Computed values

3C-SiC:Sb (F-43m, [Sb] = 3.0×10²¹ cm⁻³, 6.25% of Si sites), periodic neutral impurities, r2SCAN lattice of the undoped host, spin-orbit coupling neglected by LAK on r2SCAN geometries (remark: the same calculation in HSE06 missed its lab check) → calculated doping-induced change in the separation of the host-like conduction and valence band edges -0.124 eV
Si DB (SiO2≡Si•) near the SiO₂/strained Si₀.₇₅Ge₀.₂₅(110) interface (Si₀.₇₅Ge₀.₂₅ lattice-matched to Si), 1.4 Å into the amorphous SiO2 from interface 1, total charge 0, reaction: Si-H + H2O → Si-OH + H2 by r2SCAN + transition-state theory with a kT/h prefactor (remark: one path at one site in one model; not checked against measurements) → log10 of the ZPE-corrected forward rate constant in s⁻¹ at 125 °C -5.9, log10 of the ZPE-corrected forward rate constant in s⁻¹ at 400 °C 2.0
Si(001)-(2×1)-Cl surface, reaction PH3(g) + Cl* → PH2* + HCl(g) (exchange with a surface group; the two bonds swap partners) at a surface Si atom, surface supercell of 2.36 nm² by HSE06-D3(BJ)//r2SCAN+rVV10 (remark: not checked against measurements; includes a rearrangement after desorption) → max(Ej − Ei) over all states i and later states j of the reaction path, including the desorbed state 0.88 eV
rutile-structured TiO₂ with Y-for-Ti and F-for-O substitutions (2 and 2, respectively, per 8-f.u. supercell), stress-free P1 cell, most stable atomic arrangement found, axes from the ideal rutile unit cell (a ≤ b) by r2SCAN+rVV10 (remark: not checked against measurements; the rutile cell is partly reconstructed) → length of lattice vector a 4.816 Å, b lattice parameter 4.871 Å, lattice parameter c 3.053 Å, Vf.u. 35.53 Å^3, largest absolute difference between a cell angle and 90° 7.1 deg